We ran scalar-relativistic ωB97M-V on the Kr + Os system (two neutral atoms in free space) (lowest electronic state found, classical scattering by the repulsive part of the potential, by centre-of-mass energy) (remark: not checked against measurements) and found that its diffusion cross-section Q⁽¹⁾ at E = 100 eV is 5.00 Å², its diffusion cross-section Q⁽¹⁾ at E = 300 eV is 3.24 Å², its diffusion cross-section Q⁽¹⁾ at E = 1000 eV is 1.83 Å² and its diffusion cross-section Q⁽¹⁾ at E = 3000 eV is 1.01 Å².